When Mg2SSe in R-3m is calculated with GW (G0W0@PBE), the calculated E_gap is 3.28 eV. We ran hybrid DFT (HSE06) on cubic CdO2 in Pa-3 (biaxially strained by -1.2% in the (110) plane) and found that its calculated E_gap is 3.07 eV.